Simulation summary

an O vacancy holding one H in amorphous In-Ga-Zn oxide (In:Ga:Zn = 4:2:3) / r2SCAN (remark: a learned potential made the glass; not checked against measurements) / std. dev. of ΔEr per H over sites, vacancy filled from H₂ gas, charge 0 when empty and +1 when filled, Fermi level at the conduction band minimum 0.29 eV / std. dev. of ΔEr per H over sites, vacancy filled from H₂ gas, charge +2 when empty and +1 when filled, Fermi level at the conduction band minimum 0.31 eV
zinc at the Σ5 (001) twist grain boundary in face-centered cubic copper, solute at the Cu site with the most free volume, 1 atom per 0.64 nm² / r2SCAN (remark: this method missed its lab check) / ΔE_seg (bulk Cu substitutional reference, negative = exothermic segregation) -0.12 eV
gas-phase dissociative attachment (e + WF₄(NH₂) → NH₂⁻ + WF₄) / ωB97M-V//ωB97X-D3(BJ) (remark: not checked against measurements) / 0 K thermochemical limit for the reaction 2.88 eV
RuAl(110) with 4.0 Br per nm² on its terrace, etch step *AlBr2 + *Br → AlBr3(g) (the Al is an adatom, and takes Br from the terrace), 1.00 nm² supercell / r²SCAN+rVV10 (remark: not checked against measurements; r2SCAN+rVV10's magnetism here may be an artefact) / ΔE to the separated products 2.90 eV / energy of reaction forming the adsorbed product, lowest-energy structure found -0.01 eV / desorption energy of the gaseous product from its lowest adsorbed form found 2.91 eV
second transition state in the aqueous cleavage of the Si-H bond of Si(GeH3)2(SiH3)-H (a cluster model of SiGe) by water, 3 further explicit waters, in pure water, associative path; at this point: Si-H breaks and 2 H transfers / B3LYP-D4/C-PCM / Si–H_LG distance (LG: leaving group) 1.762 Å / magnitude of the imaginary frequency ν‡ 817 cm^-1
isolated system of one neutral helium atom and one neutral iridium atom, lowest electronic state found, unrestricted calculation / scalar-relativistic r²SCAN (remark: spin-contaminated, so the true ground state's may differ) / twice the total spin projection (2S_z) at 1.6 Å 1
hydrogenated a-SiCN containing 39 atom % H (Si₃₆N₂₂C₂₈H₅₄ supercell), reaction Si-N + NH3 → Si-NH2 + H-N of one molecule with one Si-N bond, single typical site: bond length 1.72 Å, Si under attack with 3 N and 1 C neighbors, departing N with 1 H and 2 Si neighbors at 118° and 128° to the bond / r²SCAN+rVV10 (remark: the glass is a bond-switching model) / zero-point vibrational energy correction for the pre-reactive complex with respect to the separated molecule and glass 0.08 eV
mono-F-terminated Si(100)-(2×1) (one F bonded to each dimer atom), etch step F2(g) → F (on a further Ge and a further Si) + F (on a further Si), with the surface's Ge-Si parted (the first reaction of F2 near the Si-Ge back bond of (*Ge)SiF3; once the site has reacted with 2 F2; Ge in place of three of the site's Si neighbours), 1.18 nm² supercell / r²SCAN+rVV10 / ZPE correction to the adsorption energy before reaction 0.02 eV / zero-point correction to ΔEr, infinitely separated reactants to product 0.07 eV
asymmetric 52.2° grain boundary (3 -4 0)/(2 -11 10) (Σ75) in fluorite CoSi2 / RPBE (remark: not checked against measurements) / GB energy 1.13 J/m²
SrTiO₃ perovskite (1 Sc replacing Ti, 1 H interstitial, 4-f.u. cell), lowest-energy configuration found, zero stress, space group P1, pseudocubic axes with a ≤ b ≤ c / PBEsol on r²SCAN+rVV10 geometries (remark: not checked against measurements) / mean Sr Born charge Z* parallel to a 2.44 e / average Born dynamical charge of Sr along b 2.55 e / ⟨Z*cc⟩ of Sr 2.58 e / mean Ti Born charge Z* parallel to a 6.81 e / average Born dynamical charge of Ti along b 6.10 e / ⟨Z*cc⟩ of Ti 5.77 e
amorphous form of Ga₂O₃, Ga atom (bonded to 5 O; 2.54 Å from the defect) at interstitial H (charge -1; as a hydroxyl; nearest metals Ga at 2.0 Å, Ga at 2.5 Å, Ga at 2.5 Å, Ga at 3.1 Å and Ga at 3.7 Å) / r2SCAN (remark: such values missed their lab check; a learned potential made the glass; metals trap two of the electrons, and in HSE06 such forms are almost never as stable as charge +1) / ⁷¹Ga C_Q 19.6 MHz / quadrupole asymmetry parameter η 0.37
gaseous ZrH2F, name: fluorodihydridozirconium / ωB97M-V without VV10//ωB97X-D3(BJ) / permanent dipole moment 1.45 D
gas-phase reaction GeCl3(OAc) → GeCl3 + OAc / ωB97M(2)//PBE0-D3(BJ) (remark: not checked against measurements) / bond dissociation enthalpy (BDE) at 298 K 378.0 kJ mol⁻¹
ZrO₂ (polar orthorhombic, No. 29) doped with Y and Ta on 3.12% and 3.12% of the cation sites respectively, fully relaxed at zero stress, one Zr₃₀YTaO₆₄ special quasirandom structure, uniform switching path that exchanges the polar and spacer layers / r2SCAN (remark: not checked against measurements) / total energy change on polarization reversal with the dopant configuration frozen 0.1 meV per formula unit / spontaneous polarisation along c, taken as half the switched charge 51.2 μC/cm²
first intermediate in the aqueous cleavage of the Si-O bond of Si(OH)3-OHf(OH)3 (a cluster model of a silicate of Hf) by HF, 3 further explicit waters, etchant at 1 mol/L, associative path; at this point: adduct / B3LYP-D4/C-PCM / Si–O_LG distance (LG: leaving group) 1.642 Å / internuclear separation R(Si–F) of the new bond 1.811 Å / ∠(new ligand–central atom–leaving group) 91 degrees
decomposition of surface-bound Al(CH₃)₂Cl₂ to surface-bound Al(CH₃)Cl₂ and CH₃ on aluminum-terminated Al₃Ta(110) / RPBE//rev-vdW-DF2 (remark: a lower path, on which other bonds change too, may exist) / ETS − EIS, with the adsorbed reactant as initial state 1.01 eV
monoclinic HfO₂ (space group P2₁/c), Nb_Hf-Hᵢ associate, C1-symmetric defect with net charge +1 / r2SCAN / H–O bond length at the defect 0.980 Å / H···O distance from the defect H atom to the nearest acceptor it points toward 1.924 Å / total magnetic moment (spin contribution) 1 μB
the gas-phase dissociative ionization e⁻ + MoO2ClBr → MoO2Cl + Br⁺ + 2 e⁻ / B2GP-PLYP-D3(BJ)//ωB97X-D3(BJ) (remark: not checked against measurements) / 0 K thermochemical limit for the reaction 15.47 eV
Ni₂TaGa (space group Fm3̄m), crystal structure from r2SCAN / HSE06 (remark: the lattice has imaginary phonons at 295 K in one or more functionals) / ρ₀λ product (constant mean free path approximation) 13.5 ×10⁻¹⁶ Ω m²
Cl occupying a lattice O site in a metal/oxide/metal stack of monoclinic HfO₂(010) with W(110) contacts and a surplus of 5.6 O atoms per nm², 2.1 Å from the outermost atomic plane of the electrode at interface 1, coordinated by 2 Hf and 2 W, 9.4×10¹³ cm⁻² / HSE06 (remark: one site in one model; the defect moves or rebonds away from this site; includes another atom's leaving its site; includes a wider rearrangement of the stack; only its sign was checked against measurements) / Δφbn (positive if EWF rises) -0.28 eV
zinc-blende SiGe (space group F-43m), vacancy of Ge next to interstitial F, an ordered alloy, charge -2, spin 1/2, about Cs symmetry, nucleus: Ge with 3 Si at 2.39 to 2.45 Å, with the most spin, mean of 2 alike / DD-PBE0 on HSE06 geometries / Voronoi spin population of the atom 0.189 electrons
an O vacancy near the interface of amorphous Al2O3 on amorphous In3GaZn2O8, 0.4 Å into the amorphous Al2O3 from interface 1, at a site bonded to 3 Al / HSE06 (remark: one site in one model; one charge is only metastable; this method missed its lab check; includes rebonding) / E − EV of amorphous In₃GaZn₂O₈ for the vertical 0 → +1 transition 0.97 eV / E_rel (q: 0 → +1, after the vertical transition) 1.85 eV / 1D configuration coordinate offset ΔQ, charge states +1/0 7.1 amu^½ Å
Si vacancy near the interface of pseudomorphic Si₀.₅Ge₀.₅ on Si(001), 3.4 Å into Si from interface 1, 4-fold Si-coordinated site / HSE06 (remark: one site in one model; the defect moves or rebonds away from this site; this method missed its lab check) / isotropic 29Si hyperfine parameter at the most spin-polarized atom in charge state -1 -306.8 MHz
WSi2 (space group I4/mmm), free-standing 0.46 nm diameter [100] nanowire, 4 atoms per repeat, as W2Si2 / r2SCAN (remark: not checked against measurements; the relaxation wasn't fully converged; magnetic here, unlike the bulk, perhaps spuriously) / formation energy per atom relative to the bulk compound at 0 K (chemical potential of excess atoms taken from tungsten metal) 2.059 eV per atom / surface energy per nominal area at 0 K (excess atoms referenced to W metal) 2.83 J/m²
an isolated pair of neutral Cu and Tc atoms, lowest electronic state found, relative to the separate atoms / scalar-relativistic Hartree-Fock (remark: not checked against measurements) / interatomic potential at 1.3 Å 34.56 eV / interatomic potential at 1.4 Å 23.77 eV / interatomic potential at 1.5 Å 15.94 eV / interatomic potential at 1.6 Å 10.77 eV / interatomic potential at 1.8 Å 5.002 eV / interatomic potential at 2 Å 2.230 eV
amorphous In-Ga-Zn-O (In:Ga:Zn = 3:1:2), O atom (neighbours Ga at 1.93 Å (which has 5 O), In at 2.13 Å (6 O), In at 2.16 Å (6 O), Zn at 2.31 Å (5 O)), no defects, quench #1, broadening = 1 eV, energy calibrated to expt. ZnO peak / LAK with a full core hole on r²SCAN geometries (remark: not checked against measurements; a learned potential made the glass) / peak absorption cross section at the oxygen K edge (1st peak out of 2) 0.96 Mb / oxygen K-edge photoabsorption cross section at peak 2 of 2 0.85 Mb
hydrogenated amorphous carbon (a-C:H) with 36% H (modelled as C96H54), one He atom, at one cell's bottleneck, centred 1.75 Å from the nearest atom of the undisturbed glass, closest contact He to H 1.84 Å / r²SCAN+rVV10 (remark: the glass is a bond-switching model) / jump length across the barrier 2.3 Å / maximum net displacement of a glass atom in the jump over the barrier 0.2 Å / ΔE‡ for that one hop from the shallower to the deeper site (coarser settings) 0.02 eV / single-jump Ea from the more stable side (coarser settings) 0.17 eV
clean (111) surface of Pt, reaction Mo(CO)6 → Mo(CO)5* + CO* (dissociative adsorption), 1.07 nm² supercell / r²SCAN+rVV10 (remark: its electronic state is in doubt) / TS bond length of the Mo–C bond that is cleaved 2.65 Å / lower bound on the imaginary frequency of the transition state 115 cm^-1
electron-induced loss of a singly charged fluorine cation from gas-phase BFI leaving neutral BI and 2 free electrons / r²SCAN-D4//ωB97X-D3(BJ) (remark: not checked against measurements) / 0 K thermochemical limit for the reaction 23.51 eV
GaInO4Zn (space group P2/m), Tc on the Ga site, cation-ordered structure, total magnetic moment 1 μB for q = +3 and 2 μB for q = +2 / HISS (remark: such barriers missed their lab check, and real ones can be far lower) / Eb,n (classical, CC diagram, q = +3 before capture) 1.23 eV / nonradiative electron capture barrier in the Marcus approximation, charge state +3 before capture 1.37 eV / classical hole capture barrier at charge +2 from the configuration coordinate diagram 0.07 eV / Eb (Marcus), hole capture, q = +2 0.07 eV
Si substituting for Ni at the (011) twin boundary in MnP-type NiSi, 1.51 solute atoms per nm² / RPBE (remark: not checked against measurements) / segregation energy relative to the equivalent site in bulk NiSi (negative if bound), most stable site -0.31 eV
amorphous In-Ga-Zn oxide (In:Ga:Zn = 1:1:4), Zn atom (bonded to 4 O; 2.90 Å from the defect) at an O vacancy holding one H (charge -1; as H on metal; the missing O was bonded to 4 Zn; nearest metals Zn at 1.1 Å, Zn at 1.6 Å, Zn at 2.2 Å, Zn at 3.2 Å and Zn at 3.3 Å) / r2SCAN (remark: such values missed their lab check; a learned potential made the glass; metals trap two of the electrons, and in HSE06 such forms are almost never as stable as charge +1; includes a lasting rearrangement of the glass) / zinc-67 quadrupolar coupling C_Q 19.7 MHz / quadrupole asymmetry parameter η 0.23